[DFT (PBEsol)] vacancy-compensated Tm-doped Pca2₁ Hf0.5Zr0.5O2, Tm on 12.5% of cation sites and vacancies on 3.12% of O sites, no applied stress, random alloy modelled by one Hf14Zr14Tm4O62 SQS, single-domain, axis convention: 1 the longest axis, 3 parallel to P on the fluorite-referenced branch (remark: not checked against measurements): elastic constant C11 = 326 GPa, elastic constant C22 = 371 GPa, elastic constant C33 = 375 GPa, elastic constant C23 = 131 GPa, elastic constant C13 = 115 GPa, elastic constant C12 = 142 GPa